First-principles data

[DFT-HSE06] zinc-blende ZnS (F-43m), Ru on Zn's site: zero-phonon line for electron capture in charge state +1 = 2.07 eV, E_rel (e⁻ capture at q = +1) = 0.44 eV, mean phonon energy ħω for electron capture at q = +1 = 34 meV, Huang–Rhys factor S (lower bound, electron capture, q = +1) = 13.0, classical CC-diagram barrier to nonradiative electron trapping by a defect of charge +1 = 1.53 eV, PL peak position for radiative electron capture by the +1 charge state = 1.63 eV
[r2SCAN with HSE06 band edges] rhombohedral BaTiO3 (R3m), interstitial Mo (remark: a lower state may be missing; an unsure finite-size correction; the guest may have taken a host atom's site): zero-phonon transition energy for hole capture by the q = +5 defect = 2.10 eV, relaxation energy E_rel (hole capture, initial charge +5) = 0.65 eV, emission bandwidth at 300 K for hole capture by a center of charge +5 = 0.57 eV
[r2SCAN with HSE06 band edges] Al₇BN₈ (Cm), substitutional bismuth on the boron site, ordered alloy: zero-phonon line for electron capture in charge state +1 = 3.09 eV, E_rel (e⁻ capture at q = +1) = 0.66 eV, mean phonon energy ħω for electron capture at q = +1 = 83 meV, Huang–Rhys factor S (lower bound, electron capture, q = +1) = 7.9, classical CC-diagram barrier to nonradiative electron trapping by a defect of charge +1 = 2.25 eV, emission linewidth at 300 K for electron capture by the +1 charge state = 0.57 eV
[r2SCAN+rVV10 with HSE06 band edges] sphalerite-type CdTe, substitutional titanium on the cadmium site (remark: this method missed its lab check on levels): zero-phonon transition energy for hole capture by the q = 0 defect = 0.89 eV